Simulation summary

1. Fe2GaC (space group P-6m2), -3% biaxial strain in the (10-10) plane, other dimensions held: PBEsol+DMFT largest lasting moment of a d shell in the paramagnet 0.617 μB, largest instantaneous moment of a d shell 1.786 μB, mass enhancement of the quasiparticles 1.865
2. VCoFe (space group P4/nmm, No. 129): PBEsol+DMFT largest lasting moment of a d shell in the paramagnet 1.279 μB, largest instantaneous moment of a d shell 2.084 μB, mass enhancement of the quasiparticles 2.656